With r2SCAN, we obtain for rhombohedral Ga3AlAs3Sb(11-20) [R3m] (d_slab = 4.1 Å) an electron affinity of 3.6 eV. Calculations on Ga5BAs6 [Pm] with PBEsol (remark: doubtful: the gap is so narrow that the bands may be inverted) yield a hole mass (harmonic mean over directions) of 0.083 m_e. Calculations on V_{N}× (site 1 of 4) in monoclinic zinc gallium aluminum nitride (Zn3GaAlN4) [Cc] (calculated in a cell of 36 atoms) with Hartree-Fock yield a net spin moment of the cell of 1 μB and a largest spin moment on one atom of 0.056 μB. With PBEsol, we obtain for monoclinic Tl4ZnHgSn2S8 [P2] a hole mass (harmonic mean over directions) of 0.972 m_e and an energy of mixing from Tl2HgSnS4 and Tl2ZnSnS4 in the C2 structure of 10.10 meV/atom. Calculations on Fe substituting for Cu in TiCu2Al [P63/mmc] (1 in 16) with PBEsol yield a substitution energy of -0.2 eV. With PBEsol, we obtain for V_{Sn}× (site 2 of 4) in monoclinic tin germanide (Sn5Ge7) [P2] (24-site supercell, μ_Sn at the Sn-rich limit) a defect formation energy of 2.2 eV. Calculations on the (100) surface plane of monoclinic magnesium lead selenide (MgPb4Se5) [C2/m] (d_slab = 12.2 Å) with PBEsol yield a surface energy of 0.4 J/m². With N12-SX, we obtain for cubic intermetallic Ta6PtSn [Pm-3] a density of states within about 0.4 eV of the Fermi level of 0.847 states/eV per atom. Calculations on the (001) surface plane of tetragonal strontium oxide (Sr5O4) [I4/m] (d_slab = 10.4 Å) with r2SCAN yield an electron affinity of 1.8 eV. With r2SCAN, we obtain for V substituting for Sn in Ag2HgSnS4 [Pmn21] (1 in 4) a net spin moment of the cell of 1 μB and a largest spin moment on one atom of 0.990 μB. Calculations on the (001) surface of Pt8PdCu2 [C2/m] (11.8 Å film) with r2SCAN yield a mean distance to the nearest neighbour of 2.653 Å, a distance between the film's outermost nuclei of 11.08 Å and a shortest distance between two atoms of 2.620 Å. Calculations on tetragonal ordered InP0.8As0.2(100) [I-4] (d_slab = 18.7 Å) with r2SCAN yield an electron affinity of 3.6 eV.